First-principles data

ilmenite-type LiNbO3 (R-3) was studied in AM05, where its energy relative to the R-3c structure equals -10.61 meV/atom. LaCuO$_{3}$ (#221) (starting from the Pm-3m structure) was studied in SevenNet-l3i5 (machine-learned potential), where its energy relative to the R-3c structure equals 29.30 meV/atom. ilmenite NaBiO$_{3}$ (#148) was studied in DFT-LDA, where its energy relative to the R-3c structure equals -66.11 meV/atom. Within SevenNet-l3i5 (machine-learned potential), CaIrO3-type Ga2O3 (Cmcm) is found to have an energy relative to the R-3c structure of 254.1 meV/atom. B-type Sc$_{2}$O$_{3}$ (#12) was studied in rigid-ion Morse (force field), where its energy relative to the R-3c structure equals 127.9 meV/atom. LuAlO$_{3}$ (#161) was studied in PBE+D3(BJ), where its energy relative to the R-3c structure equals -0.59 meV/atom. Within LDA (VWN), YAlO3 (I4/mcm) (remark: doubtful: it includes the strain energy of another functional's geometry) is found to have an energy relative to the R-3c structure of 17.53 meV/atom. Within DFT-LDA, LaGaO$_{3}$ (#221) (remark: doubtful: it includes the strain energy of another functional's geometry) is found to have an energy relative to the R-3c structure of 41.31 meV/atom.